Q: What does r2SCAN give for Y₂FeAl₃ in R-3m, No. 166?
A: The density is 4.48 g/cm³, the energy above competing phases is 23 meV/atom, the cohesive energy is 4.38 eV/atom and the states at Fermi level is 0.65 per eV per atom.

Task: estimate the r2SCAN+U result for Li₂NiSiO₄ in Pmn2₁, No. 31.
Answer: bulk modulus 100 GPa

Q: What does r2SCAN give for niningerite (MgS)?
A: The electronic permittivity by r2SCAN is 4.90.
In experiments on MgS (Fm-3m), the electronic permittivity is 5.1 (rock salt).

Q: What does the study of doping limits (r2SCAN+rVV10, against HSE06's band edges) give for Bi₂Sn₃Te₆ in R-3m, No. 166?
A: The n-type doping limit below the conduction-band bottom is 0.41 eV and the p-type doping limit above the valence-band top is -0.20 eV.